gas-phase reaction [GaMe2(NEtMe)]2 → 2 GaMe2(NEtMe) / CCSD(T)//PBE0-D3(BJ) (remark: not checked against measurements) / dissociation enthalpy ΔH at 298 K 196.6 kJ/mol